DFT results

crystal; space group; functional; result
Sr₂Zn₃Al; Fmmm; DFT (r2SCAN); electronic density of states at the Fermi level N(EF) 0.68 per eV per atom
La₂Ni₄InSi₃; P4̄m2; DFT (r2SCAN); "average Bader volume per La atom 20.2 Å^3; average Bader volume per Ni atom 15.1 Å^3; average Bader volume per In atom 18.3 Å^3; average Bader volume per Si atom 17.2 Å^3"
Au8In2Al3; Cmmm; DFT (r2SCAN); "Au 5d contribution to N(EF) in states per eV per Au atom 0.087; In 5s contribution to N(EF) in states per eV per In atom 0.12; In 5p contribution to N(EF) in states per eV per In atom 0.46; Al 3p contribution to N(EF) in states per eV per Al atom 0.31"
CaRhZnSi₂; I4̄m2; DFT (r2SCAN); formation energy -0.64 eV/atom